Q: What does r2SCAN+rVV10 give for the magnesium osmium hydride Mg2OsH6 (R-3)?
A: The calculated bandgap energy is 3.81 eV.

Task: estimate the PBEsol result for S2Se2TaW (P-6m2).
Answer: electron-phonon-coupling-weighted log-average phonon energy 13.6 meV, λL (clean limit) 119 nm, superconducting coherence length in the clean limit 25 nm, Fermi-surface variation of the superconducting energy gap Δ 148 % and λ⟨ω²⟩ 327 meV²

Task: estimate the r2SCAN result for Ba3O2(O2) (Imm2).
Answer: mass per unit volume 5.61 g cm⁻³, E_hull (compound itself excluded from the hull) 17 meV/atom and energy of cohesion 4.95 eV/atom

Task: estimate the HSE06 result for H2KPSe2 (C2/c).
Answer: calculated min. direct gap 3.51 eV and calculated band gap with SOC 3.49 eV

Q: What does G0W0@r2SCAN give for wolframite-type InNbO4 (start: r²SCAN)?
A: The lowest direct r2SCAN+G0W0 bandgap is 5.15 eV and the energy of the minimum direct gap above Eg in r²SCAN-based G₀W₀ is 0.11 eV.

Q: What does r2SCAN+D4 give for triclinic MoO3·H2O?
A: The volume per atom is 11.0 A^3/atom.

Task: estimate the PBEsol result for the protactinium cobalt ruthenium silicide PaCoRuSi2 (I-4m2).
Answer: resistivity ρ at 300 K 37.4 μΩ-cm

Task: estimate the derived from harmonic phonons (r2SCAN+U, with PBEsol+U's Born charges) result for alpha-Cr2O3.
Answer: volumetric specific heat at 298 K from r2SCAN+U harmonic phonons 2.99 MJ/(m³·K)

Task: estimate the optB86b-vdW result for the gold tin phosphide AuSnP (Cc).
Answer: volume per atom 23.0 A^3/atom

Task: estimate the a learned potential, quasi-harmonic to first order, on a structure that the potential relaxed and DFT didn't result for the Ba-Au compound Ba4Au3 (I-43d).
Answer: αL (directional avg., 300 K, ML potential) 19.5 ppm/°C, MLIP-predicted mode-averaged Gruneisen parameter at room temperature 1.34, αV KT (300 K, ML potential) 1.55 MPa/K, αa(300 K) from a machine-learned interatomic potential 19.5 ppm/°C, linear thermal expansion coefficient along the b axis at room temperature from a machine-learned potential 19.5 ppm/°C and thermal expansion coefficient along the c axis at room temperature from a machine-learned potential 19.5 ppm/°C

Task: estimate the r2SCAN result for the cadmium aluminum chloride CdAlCl4 (P-3).
Answer: mass per unit volume 2.68 g cm⁻³ and energy of cohesion 3.19 eV/atom

Q: What does r2SCAN give for NbBeC (P-6m2)?
A: The formation energy from the elements is -0.25 eV/atom.